Calculated properties

| compound | case | functional | remark | ionization potential [eV] |
|---|---|---|---|---|
| GaInSSe | 2D slab, biaxially strained in plane by -0.5% | MS2 | doubtful | 5.9 |
| PbSeO3 | sheet | LDA | - | 6.2 |